Calculated properties

Crystal, Symmetry, System, Functional, Remark, Result
orthorhombic TaW2Al6, "C222, No. 21", -, DFT-LDA, -, cell volume per atom 15.2 Å3/atom
rhombohedral C5P4, "R3c, No. 161", -, BEEF-vdW, -, cell volume per atom 27.6 Å3/atom
C16H4F6P2O2, P-1, -, HSE06+D3(BJ), -, lowest q = 0 optical phonon frequency ν_opt (minus sign if imaginary) 30.50 1/cm
tetragonal InAlSe2, "P4/mmm, No. 123", constrained to the InSbSe2 lattice, r²SCAN, -, mean NN distance 2.931 Å; average nearest-neighbor distance at the 6-coordinate Al site 2.964 Å
rhombohedral HfNb3Mo3Al, "R3, No. 146", -, HSE12s, "doubtful: the average over energy may be far from the value at the Fermi level itself, and can even change the other way", electronic density of states near the Fermi level (within about 0.2 eV) 0.346 states/eV per atom
orthorhombic Zr2Pt3, "Cmcm, No. 63", -, SOGGA, -, formation energy -1.03 eV/atom
cubic Cr4SnS8, "F-43m, No. 216", moments aligned in the same direction, r²SCAN, -, cell volume per atom 20.0 Å3/atom
Fe2Si, P4/mmm, spins alternating (110) planes, r²SCAN-L, -, net magnetization 0.00 μB/atom
tetragonal Pd5AuIn4, "P4/mmm, No. 123", biaxially strained by +3% in the (100) plane, r²SCAN, -, c lattice constant 16.63 Å; ρ_calc 11.28 g cm⁻³; mean NN distance 2.819 Å; minimum first-shell distance around Pd 2.770 Å; first-shell Pd bond distance (max.) 3.381 Å; lattice strain perpendicular to the (100) planes -4.323 %
tetragonal CrPt2In, "P4/mmm, No. 123", -, r²SCAN+SOC, -, largest local spin magnetic moment μ_spin 3.753 Bohr magnetons; maximum absolute local orbital moment 0.038 Bohr magnetons
tetragonal BaCa3S4, "P4/mmm, No. 123", constrained to the BaSr3S4 lattice, HSE, -, calculated direct band gap 3.353 eV
orthorhombic Mg3Pt3Zn2, "Immm, No. 71", biaxially strained by +1.5% in the (001) plane, SevenNet-0 (machine-learned potential), -, cell volume per atom 15.7 Å3/atom
tetragonal Ti2SiGeO8, "I-4m2, No. 119", -, EV93, -, electron effective mass 3.98 m_0
HfZrNi2Si4, P4mm, at 2 GPa, GGA-PBEsol, -, cell volume per atom 14.5 Å3/atom
Cu2PbSe2Te, Imm2, -, HSE, doubtful: it includes the strain energy of another functional's geometry, formation energy -0.21 eV/atom
orthorhombic BaAsF, "Cmcm, No. 63", -, HSE12, "doubtful: the k-mesh, or the interpolation on it, may be too coarse", electronic density of states near the Fermi level (within about 0.2 eV) 0.180 states/eV per atom
tetragonal Pt5Ni4Au, "P4/mmm, No. 123", -, BEEF-vdW, doubtful: it includes the strain energy of another functional's geometry, formation energy -0.02 eV/atom
1T-PdSe2, -, -1.2% axial strain in the [0001] direction, MACE-MPA-0 (machine-learned potential), -, energy difference ΔE with respect to the unstrained lattice 0.343 meV per atom; uniaxial normal stress (compression negative) -0.462 GPa
trigonal MgCd3SSe3, "P3m1, No. 156", biaxially strained by -1.5% in the (0001) plane, SevenNet-0 (machine-learned potential), -, energy difference ΔE with respect to the unstrained lattice 3.171 meV per atom; mean in-plane stress σ∥ (positive = tensile) -1.209 GPa
trigonal Hg3Se2Te, "P31m, No. 157", -, PET-OMAD-S (machine-learned potential), -, bulk elastic modulus 45 GPa
tetragonal Fe4Co2PdNi, "P4mm, No. 99", at a pressure of 6 GPa, r²SCAN, -, net magnetization 2.05 μB/atom
tetragonal Ba2Au3Al4As, "P-4m2, No. 115", -, GGA-PBEsol, -, bulk elastic modulus 74 GPa
SiBr4, I-43m, -, r²SCAN+D4, -, optical transition energy (median) 9.415 eV
orthorhombic Co3Ni3GeSi5, "Pmm2, No. 25", -, GGA-PBEsol, -, unit cell dimension a 2.864 Å; b-axis length 3.348 Å; c lattice constant 14.20 Å; ρ_calc 6.905 g cm⁻³; mean NN distance 2.329 Å; minimum first-shell distance around Ge 2.353 Å
monoclinic GeMoSe3Te, "Pm, No. 6", -, rev-vdW-DF2, -, electronic density of states near the Fermi level (within about 0.2 eV) 0.488 states/eV per atom
tetragonal CoGaGe, "P4/nmm, No. 129", -, BLYP, -, net magnetization 0.16 μB/atom
monoclinic Y2Ge2O7, "C2/c, No. 15", -, mBJ, -, electron effective mass 0.60 m_0
cubic SiSe, "F-43m, No. 216", -, DFT-LDA, -, cell volume per atom 26.6 Å3/atom
rhombohedral Au2CuSn4, "R-3m, No. 166", constrained to the Au2AgSn4 lattice, PET-OMAD-S (machine-learned potential), -, Hill shear modulus 16.74 GPa; E_Hill 45.76 GPa; elastic stiffness constant C11 78.39 GPa; elastic stiffness constant C12 44.29 GPa; elastic stiffness constant C13 46.09 GPa; elastic stiffness constant C33 85.30 GPa
In2PAs, P-3m1, P-3m1 order with 12% unlike pairs, PET-MAD-S 1.6 (machine-learned potential), -, cell volume per atom 22.2 Å3/atom
tetragonal TiCo5Al4, "P4/mmm, No. 123", -, GGA-PBEsol, -, unit cell dimension a 2.876 Å; c lattice constant 14.06 Å; ρ_calc 6.428 g cm⁻³; mean NN distance 2.464 Å; minimum first-shell distance around Al 2.456 Å; first-shell Al bond distance (max.) 2.876 Å
monoclinic InCrO2, "C2/m, No. 12", biaxially strained by -0.75% in the (010) plane, PBEsol+DMFT, "doubtful: the k-points may have missed a band edge, or a crossing of bands", calculated E_gap 0.26 eV